Computed values

When a Ga atom (bonded to 5 O; 3.48 Å from the defect) at an O vacancy holding two H (charge 0; as two H on metals; the missing O was bonded to 1 Ga and 2 Zn; nearest metals Zn at 1.5 Å, Zn at 2.7 Å, Zn at 2.8 Å, Zn at 3.5 Å and Ga at 3.5 Å) in amorphous InGaZnO4 is calculated with DFT (r2SCAN) (remark: not checked against measurements; a learned potential made the glass; the structure isn't a minimum in HSE06; includes a lasting rearrangement of the glass; with the core hole its sign may differ), the initial-state chemical shift of the Ga 1s binding energy from its mean in the defect-free film is -0.47 eV and the Ga 1s binding energy shift without final-state effects, relative to the same atom in the absence of the defect is 0.21 eV.